When solid Cr(py)(CO)3 (molecular crystal, space group P21/c, 4 formula units per primitive cell) is calculated with rev-vdW-DF2 (remark: this method missed its lab check on differences between like compounds; probably too high, as the crystal has no thermal expansion or disorder), the ΔS_subl (T = 298 K, P = 1 bar) is 209 J/(mol K).